## Al<sub>7</sub>Ti (space group Fm-3m, No. 225)
LDA results
formation energy: -0.16 eV/atom